Calculated properties

When the reaction Ge2H5* → GeH* + GeH4(g) (elimination from an adsorbed fragment; the group's GeH3 leaves with one of its own H atoms) at the two atoms of one dimer (Si-Ge2H5 and Si-H) on Si(001)-(2×1) with all other surface sites capped by H (2.36 nm² cell) is calculated with rev-vdW-DF2//r²SCAN+rVV10 (remark: not checked against measurements; the saddle covers only part of the step), the E_act, measured from the start of the reaction coordinate is 1.37 eV, the activation energy of the reverse reaction starting from an intermediate is 0.15 eV and the overall energy barrier including desorption (largest rise from any state to a later one) is 1.48 eV.